PET-OMat-S (machine-learned potential) gives rhombohedral Zr₂MgN (No. 160) a bulk modulus B0 of 82 GPa.

GGA-PBEsol gives monoclinic Cd₂Cu₂Ba₂S₅ (No. 12) a bulk modulus B0 of 48 GPa.